First-principles data

θ-CuAl2 (112)[1-10] symmetric tilt grain boundary with Mo replacing Cu, GB solute coverage = 1.21 atoms nm⁻²; r2SCAN meta-GGA (remark: may include another fault beside the boundary; a lower structure may exist); shortest Mo–Al interatomic distance: 2.55 angstrom; shortest Mo–Cu interatomic distance: 2.67 angstrom; increase in normal expansion over the pure, solute-free grain boundary: 0.05 angstrom
Mo at the Al site of the Σ3 (112) symmetric tilt grain boundary about [1-10] in L1₂ Al3Sc, GB solute coverage = 1.22 atoms nm⁻²; r2SCAN meta-GGA; shortest Mo–Al interatomic distance: 2.62 angstrom; shortest Mo–Sc interatomic distance: 3.01 angstrom; Bader charge of the Mo solute: -1.63 e; increase in normal expansion over the pure, solute-free grain boundary: 0.03 angstrom